DFT results

Q: What does r2SCAN give for an extra Cl atom in amorphous Ti37Al27C36 (mean over cells, without zero-point energy) (remark: not checked against measurements; a site's energy may be too low, if the glass itself settled; a most stable site has a host atom moved to another place, and a lower one may have been missed; a learned potential made the glass)?
A: The solution energy at the most stable site (per atom, from Cl2 gas) is -0.69 eV.